Computed values

Calculations on the gas-phase dissociative ionization e⁻ + ZrEtCl3 → ZrCl3⁺ + C2H5 + 2 e⁻ with r2SCAN-D4//ωB97X-D3(BJ) (remark: not checked against measurements) yield a thermodynamic threshold (T = 0 K) of 10.41 eV.
With r2SCAN+rVV10, we obtain for a free-standing (001) film of 6 cation layers cut from monoclinic (P21/c) ZrO2 (at +1.5% biaxial strain, bare) (remark: not checked against measurements) an average surface M–O_2c bond length of 2.05 angstrom, an average Bader charge of 2-fold coordinated surface O of -1.28 e, an average surface M–O_3c bond length of 2.07 angstrom, an average Bader charge of 3-fold coordinated surface O of -1.29 e, an average surface M–O_4c bond length of 2.28 angstrom and an average Bader charge of 4-fold coordinated surface O of -1.38 e.